Simulation summary

* TiTaAuC in R3m: r2SCAN mean atomic volume 14 A^3/atom
* Zn5S2SeTe2 in Cm, -1% isotropic strain within the (001) plane: PBEsol energy difference ΔE with respect to the unstrained lattice 1.414 meV/atom, average in-plane stress (tensile positive) -0.991 GPa
* BaInAlGe2 in P3m1: MACE-MPA-0 (machine-learned potential) modulus of rigidity (Hill average) 16.96 GPa, VRH Young's modulus 44.94 GPa, elastic stiffness constant C11 66.80 GPa, elastic stiffness constant C12 27.55 GPa, elastic stiffness constant C13 30.28 GPa, elastic stiffness constant C33 76.98 GPa
* Ba2MgS2I2 in I4/mmm: PBEsol θD^el 214.3 K
* Sr2RuZnO6 in I4/m: PBEsol+DMFT maximum long-time d-shell magnetic moment in the paramagnetic phase 1.448 μ_B, highest instantaneous on-site magnetic moment of the d electrons 2.110 μ_B
* PdO2 (palladium(IV) oxide) in Pa-3: r2SCAN density ρ 6.886 g/cm³, mean nearest-neighbor separation 1.702 Å, cell length a 5.111 Å, mean first-shell distance at the O site 1.444 Å; vs expt.: PdO2 (rutile, P42/mnm): density 7.44 g/cm³ (powder, pycnometric)
* Sc3RhNi2 in P4/mmm: HSE12s mean atomic volume 16 A^3/atom
* NaLi3Cl3Br in Pm-3m: BEEF-vdW (remark: doubtful) hole effective mass (harmonic mean over directions) 1.218 mₑ
* Ga4TeSeS2 in Cm, (100) biaxial strain, ε∥ = +2%, ε⊥ = 0: r²SCAN+D3(BJ) min. optical phonon freq. at Γ (imag. as negative) 60.13 cm⁻¹
* K3Ta2BiO9 in P-3m1, +2.25% isotropic strain within the (0001) plane: r2SCAN (remark: without LO-TO splitting) ω_max(Γ) 841 cm⁻¹
* MgBeZn2Se4 in P3m1: r²SCAN+D3(BJ)-ATM E_f -1.0 eV atom⁻¹
* Na5PS in P4/mmm: PBEsol min. optical phonon freq. at Γ (imag. as negative) 87.42 cm⁻¹
* WTaRu6 in P-6m2: PET-MAD-S 1.6 (machine-learned potential) (remark: without LO-TO splitting) ω_max(Γ) 256 cm⁻¹
* Mg2SnPbS2Se2 in Cm: PET-OMAD-S (machine-learned potential) mean atomic volume 22 A^3/atom
* SnBrI3 in P21: LDA hole effective mass (harmonic mean over directions) 1.101 mₑ, modulus of rigidity (Hill average) 2.72 GPa, VRH Young's modulus 7.31 GPa, Voigt-Reuss-Hill Poisson ratio ν_VRH 0.343
* Sn3SiCGe3 in Amm2: r2SCAN electronic DOS in a window of about ±0.4 eV centered on the Fermi energy 0.188 states/eV per atom, highest phonon frequency at q = 0 for the cell used in the calculation 495.2 cm⁻¹
* TiCu in Pmma: LDA net spin moment 0.1 μB per atom
* Sc2Zn4AlGa3 in C222: PET-OMat-S (machine-learned potential) modulus of rigidity (Hill average) 31.67 GPa, VRH Young's modulus 83.65 GPa, Voigt-Reuss-Hill Poisson ratio ν_VRH 0.321, isotropic aggregate VP 4.639 km/s, polycrystalline shear wave velocity 2.383 km/s, θD^el 306.1 K
* W2S3O3 in C2/m: r2SCAN electronic DOS in a window of about ±0.4 eV centered on the Fermi energy 0.133 states/eV per atom, highest phonon frequency at q = 0 for the cell used in the calculation 846.0 cm⁻¹
* AgAlO2 in P63/mmc: PET-OMAD-S (machine-learned potential) mean phonon thermal conductivity κph at a temperature of 300 K 39.09 W m-1 K-1, lattice thermal conductivity κ⊥ (normal to c) at 300 K 42.69 W m-1 K-1, phonon thermal conductivity along the c-axis at 300 K 31.90 W m-1 K-1, lattice thermal conductivity (κxx + κyy + κzz)/3 at 300 K with one isotope per element 39.56 W m-1 K-1
* Ba3SrNb2O9 in P-3m1, under uniaxial strain of +3% in the [11-20] direction, other dimensions fixed: r2SCAN mean nearest-neighbor separation 2.174 Å, shortest Sr nearest-neighbour distance 2.399 Å, distance from strontium to the furthest atom in its first coordination sphere 2.437 Å
* HfCu2Zn in Fm-3m: PBEsol mean atomic volume 14 A^3/atom
* alpha-BaZrP2O8 in C2/m: PBEsol mean atomic volume 15 A^3/atom
* Cu2AlGaSe2Te2 in C2: PET-OMAD-S (machine-learned potential) E_f -0.4 eV atom⁻¹
* BeAu2 in I4/mmm: r2SCAN intrinsic resistivity at 300 K 8 uOhm cm
* Te (tellurium) in P3121, under 1 GPa: HSE06 calculated bandgap energy 0.7 eV; vs expt.: Te (P3121) at ambient pressure: band gap 0.33 eV (298 K)
* ZrV5O3 in P31m: PBEsol min. optical phonon freq. at Γ (imag. as negative) 67.88 cm⁻¹
* SrPd2P4 in I4/mmm: WC E_f -0.7 eV atom⁻¹
* GaGeS in C2/m: r²SCAN+rVV10 mean atomic volume 22 A^3/atom
* FrOsF6 in R-3m, -2% isotropic strain within the (10-10) plane: r2SCAN (remark: without LO-TO splitting) ω_max(Γ) 677 cm⁻¹
* Ba2AlTaO6 (barium aluminum tantalate) in P4/mmm: r2SCAN calculated bandgap energy 1.3 eV
* ZrVSn in I4/mmm: PET-MAD-S 1.6 (machine-learned potential) (remark: without LO-TO splitting) ω_max(Γ) 267 cm⁻¹